Computed values

Crystal; Space group; Method; ΔHf [eV atom⁻¹]; measured
Zr2ThO6; C2/c; r2SCAN; -3.83; -
CuNa4F5; R-3m; r²SCAN+rVV10; -2.63; -
ε-TiO; -; PBE; -2.56; TiO (phase not stated): formation enthalpy = -542.7 kJ/mol (298.15 K)
FeCr2S4; C2/m; PBE; -0.63; FeCr2S4 (daubreelite, Fd-3m): formation enthalpy = -566.8 kJ/mol (298.15 K)
Cs2NaAuBr6; I4/mmm; HSEsol; -1.19; -
TlPt2Y; P63/mmc; r2SCAN; -0.83; -
Bi2ZnBa; I4/mmm; r²SCAN+rVV10; -0.62; -
RhCs2O2; Immm; r2SCAN; -1.01; -
Mn3Sb2S6; C2; r²SCAN+rVV10; -0.70; -
Tc2BiNaO6; R32; HSE06; -1.47; -
LuLi3O3; P-31m; HSE06; -2.45; -
In2AuAsTe2; C222; r²SCAN+rVV10; -0.29; -
Cs2PdCl2F4; I4/mmm; r2SCAN; -2.04; -
TlHgNa4; Fmmm; r2SCAN; -0.14; -
FeMoO4·H2O; C2/c; r²SCAN+U; -1.59; -
NbTi; Cmmm; r2SCAN; 0.05; -
BaCa2Br6; Pnma; r²SCAN+rVV10; -2.37; -
TlCaScF6; F-43m; r²SCAN0; -3.82; -
CaKCl3; Pnma; r2SCAN; -2.57; formation enthalpy = -1244.3 kJ/mol (orthorhombic, 298 K)
spinel MnCo2O4; -; r2SCAN; -1.57; -
MnBe2O3; Cc; r²SCAN+U+rVV10; -2.60; -
MgHfO3; R-3; PBE; -3.11; -
alpha-ZrNI; Pmmn; rev-vdW-DF2; -1.51; -
Mo4Na3O12; P4/mmm; r2SCAN; -2.17; -